r2SCAN gives Au3Ag9Sn4 (P3m1, No. 156) a formation energy from the elements of 0.1 eV per atom.
HSE12 predicts that CaBiS2Br (C2/m, No. 12) has a calculated min. direct gap of 3.152 eV.
r2SCAN+rVV10 predicts that substitutional Pb on the Sn site in Ag2FeSnSe4 (Pmn2_1, No. 31) (1 in every 4 substituted) (remark: doubtful: it includes the strain energy of another functional's geometry) has a ΔE_sub of 0.5 eV.
vdW-DF-cx predicts that substitutional Fe on the Mn site in Ta2MnSe4 (P-1, No. 2) (1 in every 4 substituted) has a density of states within about 0.4 eV of the Fermi energy of 0.458 states/eV per atom, a spin polarization near E_F of 18.56 %, a total spin moment per cell of 0.914 μ_B and a highest spin moment of any atom of 3.999 μ_B.
r2SCAN gives a neutral Cu interstitial in Ag8Cu (P-3m1) (36-atom cell, Ag-rich) a defect formation enthalpy ΔH_f of 1.0 eV.
AM05 gives Li2PbGeS2Se2 (P2, No. 3) an electron band mass of 0.35 mₑ.
PBEsol predicts that ordered BaMnRhAs1.5P0.5 (C2, No. 5) has a formation energy from the elements of -0.8 eV per atom.
HISS predicts that Pb3SnSe3Te (P4mm) has a calculated min. direct gap of 0.206 eV.
r2SCAN+SOC gives K2SrCd2O4 (C2/m, No. 12) a calculated largest energy gap near the Fermi level of 1.790 eV and a calculated energy of the lowest unoccupied state relative to the highest occupied state of 1.790 eV.
r2SCAN predicts that the Pd8AuSn2 (110) surface (C2/m, No. 12) (thickness t = 7.8 Å) has an electron work function of 4.5 eV.
HSE06 predicts that a thin (001)-oriented layer of Mg5TiIr6 (roughly 13 Å in thickness, a {110} face of the cubic parent, outermost magnesium substituted with cadmium) has a density of states within about 0.2 eV of the Fermi energy of 0.281 states/eV per atom.
HSE06 gives a neutral Pd-on-Bi antisite in Pd9ZnBi2 (P4/mmm) (24-atom cell, from the pure elements) (remark: doubtful: it includes the strain energy of another functional's geometry) a defect formation enthalpy ΔH_f of 1.9 eV.
PBEsol gives the WMoCrC3 (11-20) surface (P3m1, No. 156) (thickness t = 8.5 Å) a density of states within about 0.2 eV of the Fermi energy of 0.519 states/eV per atom.
PBEsol+DMFT gives substitutional Zn on the In site in antiperovskite Ni3InN (1 in every 8 substituted) a largest screened d-shell local moment in the paramagnetic phase of 0.047 μ_B and a maximum short-time (τ = 0) d-shell moment of 1.018 μ_B.
r2SCAN+rVV10 gives the neutral Ni self-interstitial in Ca2Pd3NiAs4 (P-4m2, No. 115) (30-atom cell, μ_i = μ_i(pure element)) a defect formation enthalpy ΔH_f of 1.0 eV.
vdW-DF2 gives substitutional P on the O site (next to 4 Sn) in a sheet of Sn3CuO4 (1 in every 16 substituted) a density of states within about 0.4 eV of the Fermi energy of 0.353 states/eV per atom.
r2SCAN+D3(BJ)-ATM gives a neutral O interstitial in TaRh7 (Fm-3m) (32-atom cell) a density of states within about 0.4 eV of the Fermi energy of 0.938 states/eV per atom.
HSE06 predicts that the neutral H interstitial in Rb2Na2ThO4 (C2/m, No. 12) (simulation box of 27 atoms) has a calculated largest energy gap near the Fermi level of 2.901 eV and a calculated energy of the lowest unoccupied state relative to the highest occupied state of 0.000 eV.
PBEsol gives Al8N4P2SbAs (Pm, No. 6) a mean atomic volume of 15 Å3/atom.
r2SCAN gives the (11-20) surface of In3Al2PSb4 (R3m) (8.8 Å film) a calculated VBM–CBM gap of 1.2 eV.
HSE06 gives substitutional Ru on the Fe site in FeCo2NiB4 (Pm, No. 6) (1 in every 4 substituted) a density of states within about 0.4 eV of the Fermi energy of 0.089 states/eV per atom.
r2SCAN+SOC predicts that the ThRh2B2C (100) surface (I4/mmm, No. 139) (thickness t = 7.7 Å) has a density of states within about 0.2 eV of the Fermi energy of 0.359 states/eV per atom.
r2SCAN gives the Ir5RhAl6 (010) surface (Cmmm, No. 65) (thickness t = 6.3 Å) (remark: doubtful) a density of states within about 0.2 eV of the Fermi energy of 0.427 states/eV per atom.
r2SCAN+SOC predicts that the Zr2Nb (100) surface (P4/nmm, No. 129) (thickness t = 8.3 Å) (remark: doubtful: it includes the strain energy of another functional's geometry) has a surface formation energy of 1.8 J/m^2.